Computed values

According to r2SCAN+rVV10, the reaction Ru(chd)(CO)3 → C9H7O3Ru* + H* (by C-H scission, on the surface's metal atoms; Ru(chd)(CO)3 = tricarbonyl(1,3-cyclohexadiene)ruthenium) at a full inhibitor layer of ethanol (bound by EtOH → C2H5O* + ½ H2; 6.7 per nm²) on clean TiN(100) (slab cell with a surface area of 1.78 nm²) (remark: not checked against measurements; from a constrained structure, not a true saddle; its electronic state is in doubt) has an activation barrier (from the adsorbed state) of 3.42 eV.
At the HSE06-D3(BJ)//r2SCAN+rVV10 level, the reaction Ru(dmpd)* + H2 → RuH(dmpd)* + H* (with that H on an atom that held the fragment) on methylated amorphous SiO2 (a model of SiOCH), with 2.8 Si-CH3 and 1.4 OH per nm², carrying the product of O-H* + Ru(dmpd)2 → O-Ru(dmpd)* + Hdmpd (slab cell with a surface area of 1.45 nm²) (remark: not checked against measurements; one patch of a glass that a learned potential made; the precursor's own reaction is doubtful; the slab may have a lower form) shows an activation barrier (from the adsorbed state) of 0.98 eV, a transition-state energy (relative to the separated reactants) of 0.44 eV and a reaction energy (from the separated reactants to the adsorbed products) of 0.31 eV.
At the rev-vdW-DF2//r2SCAN+rVV10 level, the reaction O-[C3H9Si]* + Ru(EtCp)2 → O-Ru(EtCp)* + [C3H9Si]EtCp (Ru(EtCp)2 = bis(ethylcyclopentadienyl)ruthenium) at a full inhibitor layer of (dimethylamino)trimethylsilane (bound by SiMe3(NMe2) + H* → SiC3H9* + C2H7N; 3.1 per nm²) on hydroxylated monoclinic HfO2(-111) surface with 2.3 terminal and 2.3 bridging OH groups per nm² (slab cell with a surface area of 1.31 nm²) (remark: not checked against measurements; crowded by its periodic images; from a constrained structure, not a true saddle) shows an activation barrier (from the adsorbed state) of 6.02 eV.
According to ωB97M-V//r2SCAN+rVV10, the reaction MoO2(acac)* + H2 → MoHO(OH)(acac)* on amorphous Si3N4 with 4.3 NH2 and 4.3 NH per nm², carrying the product of N-H* + MoO2(acac)2 → N-MoO2(acac)* + Hacac (slab cell with a surface area of 2.33 nm²) (remark: not checked against measurements; its edge-sharing tetrahedra may be unusually reactive; one patch of a glass that a learned potential made; the precursor's own reaction is doubtful; the reference surface relaxed to a lower form; the slab has a lower form) has an activation barrier (from the adsorbed state) of 1.66 eV, a transition-state energy (relative to the separated reactants) of 1.58 eV and a reaction energy (from the separated reactants to the adsorbed products) of 0.41 eV.